DFT results

| Formula | Case | Method | CQ(⁶⁹Ga) [MHz] | net unpaired spin inside the atomic Voronoi polyhedron [electrons] |
|---|---|---|---|---|
| gallium nitride (GaN) | Mn_Ga–In_Ga center, charge 0, spin 2, about Cs symmetry, nucleus: Ga with 4 N at 1.92 to 1.96 Å, 3.22 Å from the atom with the most spin, mean of 2 alike | PBEsol on HSE06 geometries | 2.90 | 0.016 |
| monoclinic gallium oxide | Fe_Ga–Ca_Ga center, charge -1, spin 5/2, on the Ga site with 6 O at a mean 2.00 Å and the Ga site with 6 O at a mean 2.00 Å, about C1 symmetry, nucleus: Ga with 4 O at 1.80 to 1.86 Å, 3.33 Å from the atom with the most spin | PBEsol on HSE06 geometries | -13.9 | 0.017 |